Calculations on gaseous IrCp(vtms) (name: (cyclopentadienyl)(vinyltrimethylsilane)iridium) with binary-encounter-Bethe (BEB) theory on G0W0 levels//ωB97X-D3(BJ) (remark: not checked against measurements) yield an electron-impact ionization rate coefficient (Maxwellian electrons, kT = 2 eV) of 2.8e-15 m³/s, an electron-impact ionization rate coefficient (Maxwellian electrons, kT = 3 eV) of 1.5e-14 m³/s, an electron-impact ionization rate coefficient (Maxwellian electrons, kT = 5 eV) of 7.5e-14 m³/s and an electron-impact ionization rate coefficient (Maxwellian electrons, kT = 10 eV) of 3.3e-13 m³/s. With transition-state theory on rev-vdW-DF2//r2SCAN+rVV10, we obtain for the reaction Cl* + H* → HCl (ligand's removal by adsorbed hydrogen; following HCl → Cl* + H*) on clean Al(111) (1.10 nm² slab cell) (remark: not checked against measurements) a log10 of the rate constant of crossing the barrier in s⁻¹ (100 °C) of -2.0, a log10 of the rate constant of crossing the barrier in s⁻¹ (200 °C) of 1.2, a log10 of the rate constant of crossing the barrier in s⁻¹ (300 °C) of 3.4 and a log10 of the rate constant of crossing the barrier in s⁻¹ (400 °C) of 4.8. Calculations on the reaction In-O + H2S → In-SH + H-O of one molecule with one In-O bond in amorphous In2O3 (at one 2.1 Å bond picked as typical, with the attacked In bonded to 5 O, and the leaving O to 4 In at angles of 99°, 106° and 126° to the bond) with transition-state theory on r2SCAN+rVV10 (remark: not checked against measurements; a learned potential made the glass; other bonds change too; may be several orders of magnitude too high; the search is unsure in glasses with a metal; includes a lasting rearrangement of the glass; no tunnelling or back reaction) yield a log10 of the rate per bond in s⁻¹ (in equilibrium with the gas at 1 bar, 25 °C) of -62.1. With HSE06 on r2SCAN geometries, we obtain for an H atom (of a hydroxyl; nearest O at 0.986 and 2.04 Å; its O has In at 2.14 Å (which has 5 O), In at 2.37 Å (6 O), In at 2.43 Å (5 O)) at interstitial H (charge +1; as a hydroxyl; nearest metals In at 2.5 Å, In at 2.6 Å, In at 2.8 Å, In at 2.9 Å and Ga at 3.1 Å) in amorphous mixed oxide of indium, gallium and zinc in the atomic proportions 2:3:1 (remark: such values missed their lab check, which had only other elements; a learned potential made the glass) a quadrupole coupling C_Q of ²H of 0.236 MHz and a field-gradient asymmetry η of 0.04. With RPBE on r2SCAN+rVV10 geometries, we obtain for a shorted capacitor of tetragonal (P4mm) PbTiO₃ (001) on SrO-ended SrRuO₃(001) and under Pt(001) (17 cation layers ending in TiO₂, cubic perovskite SrRuO₃ and fcc Pt coherently strained to the film, ideal abrupt interfaces, single-domain, P ↓) (remark: the same calculation in HSE06 missed its lab check; carriers spilled into the film in r2SCAN+rVV10, so barriers and fields reflect a pinned band edge, not the interface) an electron barrier (interface that the polarization points away from) of 0.57 eV, an electron barrier (interface that the polarization points toward) of -0.36 eV, a hole barrier (interface that the polarization points away from) of 1.16 eV and a hole barrier (interface that the polarization points toward) of 2.08 eV. Calculations on La on the In site (LaIn) in zincblende indium(III) arsenide in F4̄3m, #216 (neutral charge state) with HSE (remark: from a small supercell, whose images affect the defect strongly) yield an on-site force constant of La (in any direction) of 8.2 eV/Å². With CCSD(T)//ωB97X-D3(BJ), we obtain for the gas-phase protolysis SiBr3Cl + HCl → SiBr2Cl2 + HBr (remark: the same calculation in ωB97M-V missed its lab check on activation energies; its basis overbinds saddles with such heavy atoms, so the barrier is probably too low) an activation enthalpy at 298 K (from separated reactants, singlet path) of 171.1 kJ/mol. With ωB97M-V/SMD//B3LYP-D4, we obtain for the intermediate in the aqueous cleavage of the Si-O bond of Si(OH)3-OPO(OH)2 (a cluster model of phosphosilicate glass) by HF with H3PO4 (3 further explicit waters, etchant at 1 mol/L, its parts already together, associative path; at this point: adduct) a Si-O Wiberg bond order (bond to the leaving group) of 0.49, an intrinsic atomic orbital charge on the central Si of 1.93 e, an intrinsic atomic orbital charge on the leaving O of -0.98 e and a Si-F Wiberg bond order (new bond) of 0.51. Calculations on the complex formed by Ti on the Si site and interstitial O (Ti_Si–Oᵢ) in 4H-silicon carbide in P6₃mc, #186 (4H polytype, charge -1, spin 1/2, on the quasi-cubic site of Si, about Cs symmetry, nucleus: Si with 4 C at 1.84 to 1.91 Å, 2.97 Å from the atom with the most spin, mean of 2 alike) with HSE (remark: this charge is never the stable one; sensitive to the k-mesh) yield a net spin on the atom (in its Voronoi cell) of 0.056 electrons, a net p spin on the atom (in its PAW sphere) of 0.004 electrons and a net d spin on the atom (in its PAW sphere) of 0.011 electrons. Calculations on Sb on Hf's site in HfSiO4 in I41/amd (net spin 1 μB at charge -4 and 0 μB at charge -5) with DD-r2SCAN (remark: one charge is never the lowest (negative U); it has rearranged away from the named sites; an unsure charge correction; such values missed their lab check) yield an emission width at 0 K (hole capture at charge -5) of 0.56 eV. Calculations on a hydroxyl's O at interstitial H (charge +1) in amorphous Ga-Zn oxide (Ga:Zn = 5:1) with r2SCAN with a full core hole (remark: such values missed their lab check; a learned potential made the glass; some sites include a lasting rearrangement of the glass) yield an onset of the O K-edge absorption (where the cross-section reaches 0.25 Mb, with 1 eV broadening, calibrated to ZnO's measured peak, mean over the 4 sites where it's bonded to 1 Ga and 1 Zn) of 533.75 eV, a centroid of the O K-edge absorption (over 528 to 548 eV, with 1 eV broadening, calibrated to ZnO's measured peak, mean over 33 sites) of 539.70 eV, a centroid of the O K-edge absorption (over 528 to 548 eV, with 1 eV broadening, calibrated to ZnO's measured peak, lowest of 33 sites) of 539.12 eV, a centroid of the O K-edge absorption (over 528 to 548 eV, with 1 eV broadening, calibrated to ZnO's measured peak, highest of 33 sites) of 540.13 eV, a scatter (1σ) of the centroid of the O K-edge absorption (over 33 sites) of 0.28 eV and a centroid of the O K-edge absorption (over 528 to 548 eV, with 1 eV broadening, calibrated to ZnO's measured peak, mean over the 24 sites where it's bonded to 2 Ga) of 539.77 eV. Calculations on a Ta atom (in Cl4Ta; bonded to 4 Cl, and to N of the surface) of the adsorbed product of the step N-H* + TaCl5 → N-TaCl4* + HCl on β-Si₃N₄(0001) slab terminated by 6.0 NH₂ and 6.0 NH per square nanometer of surface (areal coverage of 0.67 per square nanometer) with HSE06 ΔSCF on r2SCAN+rVV10 geometries (remark: its lab check passed, but had no case like this; its calibration, in a metal, may not carry over; the product may have lower forms; less sure for a transition metal in a compound) yield a core-level Ta 4f7/2 binding energy (from the vacuum level of the adsorbate-free surface, calibrated to one measured line) of 29.30 eV. With HSE06 on r2SCAN+rVV10 geometries, we obtain for HfO₂:N,H in the polar Pca21 orthorhombic phase, 3.12% N and 3.12% H anion-site substitution (no external stress, supercell composition Hf₃₂O₆₀N₂H₂) (remark: not checked against measurements) a computed band gap (counting any defect levels) of 5.49 eV. Calculations on Ir on the Nb site (IrNb) in B-niobium(V) oxide with DD-RSH-CAM (remark: spin-orbit coupling matters here, and is left out; less sure for a partly filled d or f shell; a charge may not be stable) yield a transition level above valence band (+3/+2) of 1.45 eV, a transition level below conduction band (+3/+2) of 3.37 eV, a transition level above valence band (+2/+1) of 1.54 eV, a transition level below conduction band (+2/+1) of 3.28 eV, a transition level above valence band (0/-1) of 2.78 eV and a transition level below conduction band (0/-1) of 2.03 eV. With harmonic transition-state theory on rev-vdW-DF2, we obtain for the reaction SiH3CH3* → CH3* + SiH3* on Ru/Si-terminated CsCl-type RuSi(110) precovered with 7.2 Cl per nm² (simulation cell of 0.97 nm² in the surface plane) (remark: this method missed its lab check on clean surfaces' barriers; the barrier may be too high, as the path starts above the reactants' lowest state; the surface itself rearranges; the layer rearranges into a higher form than its reference, and a lower one may exist) a log10 of the reaction probability per collision from the gas (300 °C, if the layer doesn't block it) of -9.3. With r2SCAN+rVV10, we obtain for the etch step Cl2(g) → Cl (on a further Si) + Cl (on the site's neighbour Si), with the surface's Si-Si parted, and Si-H formed (the first reaction of Cl2 near the Si-Si back bond of (*GeH)(*Si)2SiH) on Si0.5Ge0.5(100)-(2×1), with one H on each dimer atom (near the site: one Si that starts bonded to Si at 2.35, Ge at 2.38, Ge at 2.40 and Ge at 2.41 Å, 1.22 nm² cell) (remark: one random arrangement of the alloy) a zero-point correction to the activation barrier (from the adsorbed state) of -0.01 eV, a zero-point correction to the transition-state energy (relative to the separated reactants) of -0.01 eV, a zero-point correction to the adsorption energy before reaction of 0 eV and a zero-point correction to the reaction energy (from the separated reactants to the product) of 0.02 eV. With r2SCAN+rVV10, we obtain for Re on the Sb site (ReSb) in alpha-antimony(III) telluride a distance from the Re atom to its nearest neighbour, Te (charge +1) of 2.74 Å, a displacement of the Re atom from the lattice site (charge +1) of 0.25 Å, a distance from the Re atom to its nearest neighbour, Te (charge 0) of 2.69 Å, a displacement of the Re atom from the lattice site (charge 0) of 0.22 Å, a distance from the Re atom to its nearest neighbour, Te (charge -1) of 2.67 Å and a displacement of the Re atom from the lattice site (charge -1) of 0.19 Å. Calculations on Cr on the Al site (CrAl) in cubic ruthenium aluminide (RuAl) in Pm3̄m, #221 with r²SCAN (remark: not checked against measurements) yield a solution energy (against bulk Cr and bulk Al) of 1.36 eV. With r2SCAN + transition-state theory, we obtain for amorphous indium hafnium oxide (In:Hf = 5:1 in atomic ratio) with interstitial hydrogen (155-atom model no. 6) (remark: a learned potential made the glass; not checked against measurements) a ratio of the proton's diffusivity to the deuteron's (at 100 °C) of 1.4, a ratio of the proton's diffusivity to the deuteron's (at 200 °C) of 1.3, a ratio of the proton's diffusivity to the deuteron's (at 300 °C) of 1.3 and a ratio of the proton's diffusivity to the deuteron's (at 400 °C) of 1.2. Calculations on the band of the antisymmetric W-F stretch of F bonded to Mo and W (the lower in wavenumber of 2 such; one mode per cell) at the reacting site before the step WF4* → WF3* + F* (earlier: WF6 dissociates at its bond to F, then the fragment gives F to the face) on bare Mo(110) (1.1 nm² cell) with GGA-PBEsol yield a mean length of the stretching bonds of 1.980 Å. Calculations on a surface Ga atom (bonded to 3 N, and to Cl of the adsorbate; level with the adsorbate-free surface's top heavy atom; one of 2 alike) beside intact adsorbed HfCl4 on bare GaN (101̄0) substrate (areal coverage of 1.01 per square nanometer) with r2SCAN ΔSCF on r2SCAN+rVV10 geometries (remark: its lab check passed, but had no case like this) yield a core-level Ga 2p3/2 binding-energy shift (relative to the substrate's own line) of 0.41 eV, an initial-state part of the Ga 2p3/2 shift (relative to the substrate's own line) of 0.31 eV and a final-state (screening) part of the Ga 2p3/2 shift (relative to the substrate's own line) of 0.10 eV. Calculations on gaseous BCl(NEtMe) (name: chloro(ethylmethylamido)boron) with binary-encounter-Bethe (BEB) theory on Hartree-Fock orbitals with an ωB97M-V threshold (remark: this method missed its lab check) yield a peak total electron-impact ionization cross section of 14.8 Å². With r2SCAN+rVV10//rev-vdW-DF2, we obtain for the surface reaction of adsorbed Al(C₂H₅)₃Cl with adsorbed Cu, giving adsorbed Al(C₂H₅)₂Cl and Cu(C₂H₅), on the mixed Al/Cu-terminated (001) face of η2-CuAl with axes ordered b < c < a (remark: the same calculation in rev-vdW-DF2 missed its lab check; the saddle is only one stage's, and another may be higher; DFT didn't follow the whole path) an activation barrier from the separately adsorbed reactants of 0.59 eV. Calculations on the surface step Zr(CH₃)₂* → Zr(CH₃)* + CH₃* on Al-terminated ZrAl₃(110) with the D0₂₃ structure with harmonic transition-state theory on rev-vdW-DF2 (remark: this method missed its lab check on barriers; the saddle has no imaginary mode on a rigid slab) yield a log10 of the forward rate constant in s⁻¹ (200 °C) of 4.1, a log10 of the forward rate constant in s⁻¹ (300 °C) of 6.0, a log10 of the forward rate constant in s⁻¹ (400 °C) of 7.3 and a log10 of the backward rate constant in s⁻¹ (300 °C, per site at unit coverages) of 7.7.